Simulation summary

monoclinic thorium aluminum carbide (Th<sub>2</sub>Al<sub>2</sub>C<sub>3</sub>) (space group C2/m) by r2SCAN meta-GGA → formation energy of the most stable exchange antisite pair 4.85 eV
PbPtSe (space group P3121) by DFT (PBEsol) → formation energy of the most stable exchange antisite pair 3.31 eV
Nb2GaSb3 (space group P-4m2) by r2SCAN meta-GGA → formation energy of the most stable exchange antisite pair 0.67 eV
hexagonal Sc<sub>2</sub>W<sub>2</sub>AlC<sub>2</sub>N (space group P6<sub>3</sub>/mmc) by r2SCAN meta-GGA → formation energy of the most stable exchange antisite pair 0.74 eV